Calculated properties

| Formula | Symmetry | System | Method | Remark | Result |
|---|---|---|---|---|---|
| Ir3Pt intermetallic | P4/mmm, No. 123 | (110)-oriented surface, 7.7 Å slab | DFT-PBEsol | - | average DOS within approximately ±0.2 eV of the Fermi level 1.281 states/eV per atom |
| hafnium tantalum germanide (HfTaGe) | I4/mmm, No. 139 | (100)-oriented surface, 7.7 Å slab | DFT-HSE06 | - | average DOS within approximately ±0.2 eV of the Fermi level 0.678 states/eV per atom |
| zirconium tantalum nitride (ZrTa2N) | P4/nmm, No. 129 | (100)-oriented surface, 8.2 Å slab | DFT-r2SCAN | - | average DOS within approximately ±0.2 eV of the Fermi level 0.741 states/eV per atom |
| NbRu3Ni2Al4 intermetallic | Amm2, No. 38 | - | DFT-r2SCAN | - | average DOS within approximately ±0.2 eV of the Fermi level 0.477 states/eV per atom |
| Co4Pt3 intermetallic | I4/mmm, No. 139 | - | DFT-r2SCAN | - | average DOS within approximately ±0.2 eV of the Fermi level 0.788 states/eV per atom; degree of spin polarisation around EF -61.43 %; largest local magnetic moment (spin contribution) 2.076 μ_B |
| Cs2TaF2Br4 | C2/m, No. 12 | (110)-oriented surface, 12.2 Å slab | DFT-HSE06 | - | average DOS within approximately ±0.2 eV of the Fermi level 0.524 states/eV per atom |
| YHf4Ru5 intermetallic | P4/mmm, No. 123 | - | DFT-r2SCAN | - | average DOS within approximately ±0.2 eV of the Fermi level 0.214 states/eV per atom |
| HfVS2Se2 | Pm, No. 6 | two-dimensional crystal, 2L | vdW-DF2 | - | average DOS within approximately ±0.2 eV of the Fermi level 0.415 states/eV per atom; degree of spin polarisation around EF 82.70 %; largest local magnetic moment (spin contribution) 1.163 μ_B |
| BaPtGa3 | I4mm | (100) surface, 13.4 Å film | r²SCAN+D3(BJ)+SOC | - | average DOS within approximately ±0.2 eV of the Fermi level 0.552 states/eV per atom |
| Ta3Nb2VC6 | C2/m | (010) surface, 4.7 Å film | DFT-r2SCAN | - | average DOS within approximately ±0.2 eV of the Fermi level 0.557 states/eV per atom |
| V4Rh | C2/m | (001) surface, 7.9 Å film | DFT-HSE06 | - | average DOS within approximately ±0.2 eV of the Fermi level 0.709 states/eV per atom |
| Sc4ZrRh5 intermetallic | P4/mmm, No. 123 | (110)-oriented surface, 9.0 Å slab | HSE03 | - | average DOS within approximately ±0.2 eV of the Fermi level 0.500 states/eV per atom |
| MgHfBi | P4/nmm | (100) surface, 10.8 Å film | DFT-PBEsol | - | average DOS within approximately ±0.2 eV of the Fermi level 0.497 states/eV per atom |
| AuCu2 intermetallic | I4/mmm, No. 139 | (110)-oriented surface, 4.3 Å slab | r²SCAN+SOC | - | average DOS within approximately ±0.2 eV of the Fermi level 0.334 states/eV per atom |
| RhAu2Zn3 intermetallic | P4/mmm, No. 123 | (110)-oriented surface, 4.3 Å slab | DFT-r2SCAN | doubtful | average DOS within approximately ±0.2 eV of the Fermi level 0.517 states/eV per atom |
| TiNb2Mo | Fm-3m | - | DFT (LDA) | - | average DOS within approximately ±0.2 eV of the Fermi level 1.507 states/eV per atom; avg. Fermi velocity vF 4.438 10⁵ m/s |
| Ca2Ni2Zn | Immm | - | rev-vdW-DF2 | - | average DOS within approximately ±0.2 eV of the Fermi level 0.519 states/eV per atom |
| niobium selenide (Nb3Se2) | I4/mmm, No. 139 | two-dimensional crystal, 3L | HSE06+D3(BJ) | - | average DOS within approximately ±0.2 eV of the Fermi level 0.300 states/eV per atom |
| scandium cobalt indium germanide (Sc3CoIn3Ge2) | P-62m, No. 189 | (10-10)-oriented surface, 18.2 Å slab | DFT-r2SCAN | - | average DOS within approximately ±0.2 eV of the Fermi level 0.366 states/eV per atom |
| Au6AgSn8 intermetallic | R-3, No. 148 | (10-11)-oriented surface, 13.1 Å slab | DFT-r2SCAN | doubtful | average DOS within approximately ±0.2 eV of the Fermi level 0.358 states/eV per atom |
| Hf3In4 | P4/mbm | (110) surface, 14.3 Å film | r²SCAN+SOC | - | average DOS within approximately ±0.2 eV of the Fermi level 0.717 states/eV per atom |
| RuSnSe | P21/c | (010) surface, 9.4 Å film | DFT-r2SCAN | - | average DOS within approximately ±0.2 eV of the Fermi level 0.574 states/eV per atom |
| Ir2Pt | Cmcm | (010) surface, 11.6 Å film | DFT (LDA) | - | average DOS within approximately ±0.2 eV of the Fermi level 1.133 states/eV per atom |
| Ru2Co3Ni2 intermetallic | Cm, No. 8 | (010)-oriented surface, 5.3 Å slab | DFT-PBEsol | - | average DOS within approximately ±0.2 eV of the Fermi level 1.821 states/eV per atom; degree of spin polarisation around EF -21.62 %; largest local magnetic moment (spin contribution) 1.641 μ_B |
| ScTa4Fe5 | P4/mmm | (101) surface, 8.9 Å film | rev-vdW-DF2 | - | average DOS within approximately ±0.2 eV of the Fermi level 0.958 states/eV per atom; degree of spin polarisation around EF 17.62 %; largest local magnetic moment (spin contribution) 1.863 μ_B |
| yttrium rhodium aluminum germanide (Y2RhAl4Ge2) | I4/mmm, No. 139 | (100)-oriented surface, 6.2 Å slab | WC | - | average DOS within approximately ±0.2 eV of the Fermi level 0.492 states/eV per atom |
| RhCo3 intermetallic | Pm-3m, No. 221 | - | DFT-r2SCAN | - | average DOS within approximately ±0.2 eV of the Fermi level 0.783 states/eV per atom; avg. Fermi velocity vF 4.335 10⁵ m/s; degree of spin polarisation around EF -58.99 %; largest local magnetic moment (spin contribution) 2.093 μ_B |
| vanadium platinum boride (VPtB) | Cmcm, No. 63 | (001)-oriented surface, 5.8 Å slab | DFT-HSE06 | - | average DOS within approximately ±0.2 eV of the Fermi level 0.423 states/eV per atom |
| TiAu intermetallic | - | (100)-oriented film, thickness t ≈ 14 Å | HSE12s | - | average DOS within approximately ±0.2 eV of the Fermi level 0.486 states/eV per atom; degree of spin polarisation around EF 1.08 %; largest local magnetic moment (spin contribution) 1.282 μ_B |
| TaCo3 | P63/mmc | (0001) surface, 8.2 Å film | DFT-HSE06 | - | average DOS within approximately ±0.2 eV of the Fermi level 0.163 states/eV per atom; degree of spin polarisation around EF -33.87 %; largest local magnetic moment (spin contribution) 1.595 μ_B |
| Y3Rh2Au3 intermetallic | P-62m, No. 189 | (10-10)-oriented surface, 6.2 Å slab | HISS | - | average DOS within approximately ±0.2 eV of the Fermi level 0.411 states/eV per atom |
| NbIr3 | P63/mmc | (0001) surface, 8.9 Å film | DFT-r2SCAN | - | average DOS within approximately ±0.2 eV of the Fermi level 0.696 states/eV per atom |